DFT results

Sr2GaZrS5 [Cmc21] / DFT-HSE06 / calculated band gap E_g: 0.00 eV